Crystal; Space group; Functional; V/N [Å³ per atom]
tetragonal ScTiZr₆Cu₄; I4mm; SevenNet-l3i5 (machine-learned potential); 19.0